BLYP gives the (100) surface plane of Sr2Ni3 [Immm, no. 71] (8.4 Å slab) a work function of 1.36 eV.
rVV10 gives the (100) surface plane of BaCa3Pd [I4mm, no. 107] (11.4 Å slab) a work function of 2.80 eV.